DFT results

Compound & Symmetry & Theory & Lowest optical phonon frequency at Γ (imaginary shown as negative) [cm-1] \\
\hline
orthorhombic SiS & Cmc2$_1$ & r2SCAN+D3(BJ) & 37.33 \\
tetragonal Ba$_2$AuInO$_4$ & P4/mmm & MACE-MPA-0 (machine-learned potential) & 47.79 \\
trigonal Ti$_5$NbN$_6$ & P$\bar{3}$m1 & GFN1-xTB (tight binding) & 68.17 \\
trigonal KNaPH & P3m1 & MACE-MPA-0 (machine-learned potential) & 79.12 \\